Simulation summary

missing O atom near the interface of amorphous HfO2 with amorphous In2O3, 1.0 Å into the amorphous HfO2 from interface 1, total charge 0, reaction: the O vacancy + H2 → 2 H on its cations; HISS (remark: one path at one site in one model; an end point may not be fully relaxed; may include a change elsewhere in the stack; not checked against measurements); energy of the final state relative to the neutral site alone and H2 in the gas -0.56 eV
near-interface regular Hf–O bond, a-HfO2 on a-InGa3Zn2O8, 3.0 Å into the amorphous HfO2 from interface 1, total charge 0, reaction: Hf-O + H2 → Hf-H + H-O; r2SCAN (remark: one path at one site in one model; the products have a lower arrangement; not checked against measurements); energy of the final state relative to the neutral site alone and H2 in the gas 1.41 eV
missing O atom near the interface of amorphous HfO2 with amorphous InGaZnO4, 0.1 Å into the amorphous InGaZnO4 from interface 2, total charge 0, reaction: the O vacancy + H2 → 2 H on its cations; HISS (remark: one path at one site in one model; not checked against measurements); energy of the final state relative to the neutral site alone and H2 in the gas 0.24 eV
missing O atom near the interface of amorphous ZrO2 with amorphous Al2O3, 0.1 Å into the amorphous Al2O3 from interface 1, total charge 0, reaction: the O vacancy + H2 → 2 H on its cations; HISS (remark: one path at one site in one model; not checked against measurements); energy of the final state relative to the neutral site alone and H2 in the gas -1.88 eV